DFT results

crystal  space group  case  functional  remark  only stable charge [e]
germanium (Ge)  -  H(i)–Al(Ge)  HSE06  shallow levels aren't counted  0
zinc blende Si0.5Ge0.5  -  Sb(Si)–B(Ge), an ordered alloy  HSE06  shallow levels aren't counted  0
gallium arsenide (GaAs)  -  In(Ga) defect  HSE06  shallow levels aren't counted  0
bixbyite indium oxide  Ia-3, #206  Zr(In)–Si(In)  HSE06  shallow levels aren't counted  2